DFT results

| Formula | System | Functional | Remark | Result |
|---|---|---|---|---|
| underdense amorphous InGaZnO$_4$ of density 4.75 g/cm³ | O atom (bonded to 3 In; 3.72 Å from the defect) at interstitial H (charge -1; as a hydroxyl; nearest metals Ga at 2.4 Å, Zn at 2.5 Å, In at 2.5 Å, Zn at 3.0 Å and In at 3.0 Å) | LAK on r2SCAN geometries | such values missed their lab check; a learned potential made the glass; it may ionize in a larger cell; metals trap two of the electrons, and in HSE06 such forms are almost never as stable as charge +1 | ¹⁷O quadrupolar coupling constant C_Q 4.04 MHz |
| amorphous In-Ga-Zn-O (In:Ga:Zn = 3:1:2) | O atom (bonded to 1 In, 1 Ga and 1 Zn at 1.83 to 2.12 Å), defect-free, quenched sample 4 | DFT (r2SCAN) | such values missed their lab check; a learned potential made the glass | ¹⁷O quadrupolar coupling constant C_Q 4.85 MHz; EFG asymmetry parameter η 0.86 |
| In$_2$O$_3$ with an amorphous structure | O atom (bonded to 4 In at 2.11 to 2.24 Å), defect-free, quenched sample 2 | LAK on r2SCAN geometries | such values missed their lab check; a learned potential made the glass | ¹⁷O quadrupolar coupling constant C_Q 2.28 MHz |
| amorphous In-Ga-Zn-O (In:Ga:Zn = 1:1:2) | O atom (bonded to 1 Ga and 2 Zn; 3.14 Å from the defect) at interstitial H (charge +1; as a hydroxyl; nearest metals Zn at 2.5 Å, Zn at 2.6 Å, Zn at 2.6 Å, Zn at 2.9 Å and Zn at 3.0 Å) | LAK on r2SCAN geometries | such values missed their lab check; a learned potential made the glass; includes a lasting rearrangement of the glass | ¹⁷O quadrupolar coupling constant C_Q 4.21 MHz |
| amorphous In-Ga-Zn-O (In:Ga:Zn = 5:1:3) | O atom (bonded to 3 In and 1 Zn at 2.07 to 2.18 Å), defect-free, quenched sample 4 | r2SCAN with semicore states | such values missed their lab check; a learned potential made the glass; the sign means little, as η is near 1 | ¹⁷O quadrupolar coupling constant C_Q -2.18 MHz |
| amorphous In-Ga-Zn oxide (In:Ga:Zn = 2:2:1) | O atom (bonded to 1 In and 2 Ga; 3.39 Å from the defect) at interstitial H (charge -1; as a hydroxyl; nearest metals Zn at 2.5 Å, Ga at 2.5 Å, In at 2.8 Å, Zn at 2.8 Å and In at 3.0 Å) | DFT (r2SCAN) | such values missed their lab check; a learned potential made the glass; metals trap two of the electrons, and in HSE06 such forms are almost never as stable as charge +1 | ¹⁷O quadrupolar coupling constant C_Q 6.44 MHz; EFG asymmetry parameter η 0.15 |
| amorphous In-Ga-Zn oxide (In:Ga:Zn = 3:1:1) | O atom (bonded to 1 In and 2 Ga at 1.80 to 2.11 Å), defect-free, quenched sample 3 | r2SCAN with semicore states | such values missed their lab check; a learned potential made the glass | ¹⁷O quadrupolar coupling constant C_Q 3.96 MHz |
| amorphous ternary oxide containing indium and zinc in a mole ratio of 1 to 1 | O atom (bonded to 3 In and 1 Zn; 3.91 Å from the defect) at interstitial H (charge +1; as a hydroxyl; nearest metals Zn at 2.4 Å, In at 2.5 Å, Zn at 2.6 Å, In at 2.7 Å and Zn at 2.7 Å) | DFT (r2SCAN) | such values missed their lab check; a learned potential made the glass; includes a lasting rearrangement of the glass | ¹⁷O quadrupolar coupling constant C_Q -2.03 MHz; EFG asymmetry parameter η 0.52 |
| amorphous ternary oxide containing indium and zinc in a mole ratio of 1 to 3 | O atom (bonded to 4 Zn; 2.91 Å from the defect) at an O vacancy holding two H (charge +2; as one H on metal and a hydroxyl; the missing O was bonded to 3 In and 1 Zn; nearest metals Zn at 2.1 Å, In at 2.1 Å, In at 2.2 Å, In at 2.7 Å and Zn at 2.8 Å) | HSE06 on r2SCAN geometries | such values missed their lab check; a learned potential made the glass; the sign means little, as η is near 1 | ¹⁷O quadrupolar coupling constant C_Q -2.46 MHz |
| amorphous In-Ga-Zn-O (In:Ga:Zn = 2:1:1) | O atom (bonded to 3 In; 2.75 Å from the defect) at an O vacancy holding one H (charge +1; as H on metal; the missing O was bonded to 2 In and 2 Zn; nearest metals Zn at 1.8 Å, Zn at 2.0 Å, In at 2.3 Å, In at 2.6 Å and Ga at 3.4 Å) | HSE06 on r2SCAN geometries | such values missed their lab check; a learned potential made the glass; the sign means little, as η is near 1 | ¹⁷O quadrupolar coupling constant C_Q 3.94 MHz |
| amorphous In-Ga-Zn-O (In:Ga:Zn = 1:3:6) | O atom (bonded to 1 In and 3 Zn; 3.43 Å from the defect) at an O vacancy (charge +2; the missing O was bonded to 4 Zn; nearest metals Zn at 2.2 Å, Zn at 2.3 Å, Zn at 2.5 Å, Zn at 2.6 Å and Zn at 2.7 Å) | LAK on r2SCAN geometries | such values missed their lab check; a learned potential made the glass | ¹⁷O quadrupolar coupling constant C_Q -3.20 MHz |
| amorphous ternary oxide containing gallium and zinc in a mole ratio of 2 to 1 | O atom (neighbours Ga at 1.86 Å (which has 4 O), Zn at 1.95 Å (5 O), Ga at 2.03 Å (4 O), Ga at 2.09 Å (5 O); 3.92 Å from the defect) at an O vacancy holding two H (charge 0; as two H on metals; the missing O was bonded to 3 Ga; nearest metals Ga at 1.9 Å, Ga at 2.0 Å, Ga at 2.4 Å, Ga at 3.3 Å and Ga at 3.4 Å) | DFT (r2SCAN) | such values missed their lab check; a learned potential made the glass; the sign means little, as η is near 1 | ¹⁷O quadrupolar coupling constant C_Q -2.17 MHz; EFG asymmetry parameter η 0.91 |
| amorphous ternary oxide containing indium and gallium in a mole ratio of 2 to 1 | O atom (bonded to 3 In and 1 Ga; 3.60 Å from the defect) at interstitial H (charge -1; as a hydroxyl; nearest metals Ga at 2.4 Å, In at 2.5 Å, Ga at 2.6 Å, In at 2.6 Å and In at 2.7 Å) | HSE06 on r2SCAN geometries | such values missed their lab check; a learned potential made the glass; metals trap two of the electrons, and in HSE06 such forms are almost never as stable as charge +1 | ¹⁷O quadrupolar coupling constant C_Q 1.72 MHz |
| amorphous ternary oxide containing indium and gallium in a mole ratio of 1 to 1 | O atom (bonded to 2 In and 1 Ga; 2.91 Å from the defect) at an O vacancy (charge +2; the missing O was bonded to 3 In and 1 Ga; nearest metals Ga at 2.0 Å, In at 2.3 Å, In at 2.5 Å, In at 2.7 Å and In at 3.3 Å) | HSE06 on r2SCAN geometries | such values missed their lab check; a learned potential made the glass | ¹⁷O quadrupolar coupling constant C_Q 5.44 MHz |
| amorphous In-Ga-Zn-O (In:Ga:Zn = 1:1:4) | O atom (bonded to 1 In, 1 Ga and 2 Zn; 3.42 Å from the defect) at interstitial H (charge +1; as a hydroxyl; nearest metals Zn at 2.3 Å, Ga at 2.4 Å, Ga at 2.7 Å, Zn at 2.8 Å and Zn at 3.2 Å) | HSE06 on r2SCAN geometries | such values missed their lab check; a learned potential made the glass; includes a lasting rearrangement of the glass | ¹⁷O quadrupolar coupling constant C_Q -2.18 MHz |
| amorphous ternary oxide containing gallium and zinc in a mole ratio of 5 to 1 | O atom (bonded to 1 Ga and 2 Zn; 3.93 Å from the defect) at an O vacancy holding two H (charge +2; as one H on metal and a hydroxyl; the missing O was bonded to 2 Ga and 2 Zn; nearest metals Ga at 1.8 Å, Zn at 2.2 Å, Ga at 2.3 Å, Zn at 2.5 Å and Ga at 3.2 Å) | LAK on r2SCAN geometries | such values missed their lab check; a learned potential made the glass | ¹⁷O quadrupolar coupling constant C_Q 5.45 MHz |
| amorphous In-Ga-Zn-O (In:Ga:Zn = 10:1:1) | O atom (bonded to 2 In and 1 Ga; 2.86 Å from the defect) at an O vacancy holding two H (charge 0; as two H on metals; the missing O was bonded to 3 In; nearest metals In at 1.7 Å, In at 2.3 Å, In at 2.3 Å, In at 3.1 Å and In at 3.6 Å) | DFT (r2SCAN) | such values missed their lab check; a learned potential made the glass | ¹⁷O quadrupolar coupling constant C_Q 5.28 MHz; EFG asymmetry parameter η 0.55 |
| amorphous In-Ga-Zn-O (In:Ga:Zn = 4:2:3) | O atom (bonded to 4 In at 2.10 to 2.46 Å), defect-free, quenched sample 2 | LAK on r2SCAN geometries | such values missed their lab check; a learned potential made the glass | ¹⁷O quadrupolar coupling constant C_Q 3.11 MHz |
| amorphous ternary oxide containing indium and gallium in a mole ratio of 3 to 1 | O atom (bonded to 2 In and 1 Ga; 3.38 Å from the defect) at an O vacancy holding one H (charge +1; as H on metal; the missing O was bonded to 2 In and 1 Ga; nearest metals Ga at 1.8 Å, In at 2.6 Å, In at 2.6 Å, Ga at 2.9 Å and In at 3.6 Å) | LAK on r2SCAN geometries | such values missed their lab check; a learned potential made the glass | ¹⁷O quadrupolar coupling constant C_Q 4.95 MHz |
| amorphous In-Ga-Zn-O (In:Ga:Zn = 1:2:1) | O atom (bonded to 1 In and 2 Ga; 3.64 Å from the defect) (the higher in coupling of 2 such) at interstitial H (charge -1; as a hydroxyl; nearest metals Ga at 2.5 Å, Ga at 2.6 Å, Zn at 2.6 Å, In at 2.8 Å and Ga at 2.8 Å) | HSE06 on r2SCAN geometries | such values missed their lab check; a learned potential made the glass; it may ionize in a larger cell; metals trap two of the electrons, and in HSE06 such forms are almost never as stable as charge +1 | ¹⁷O quadrupolar coupling constant C_Q 5.53 MHz |
| amorphous In-Ga-Zn-O (In:Ga:Zn = 5:1:6) | O atom (bonded to 1 In and 3 Zn; 2.90 Å from the defect) at an O vacancy (charge +2; the missing O was bonded to 2 In and 2 Zn; nearest metals Zn at 2.3 Å, In at 2.4 Å, Zn at 2.5 Å, In at 2.6 Å and Zn at 3.0 Å) | DFT (r2SCAN) | such values missed their lab check; a learned potential made the glass | ¹⁷O quadrupolar coupling constant C_Q 1.73 MHz; EFG asymmetry parameter η 0.57 |
| amorphous In-Ga-Zn oxide (In:Ga:Zn = 4:1:1) | O atom (bonded to 4 In; 3.75 Å from the defect) at interstitial H (charge +1; as a hydroxyl; nearest metals In at 2.7 Å, In at 2.8 Å, In at 2.9 Å, In at 3.0 Å and In at 3.1 Å) | DFT (r2SCAN) | such values missed their lab check; a learned potential made the glass; includes a lasting rearrangement of the glass | ¹⁷O quadrupolar coupling constant C_Q -2.13 MHz; EFG asymmetry parameter η 0.69 |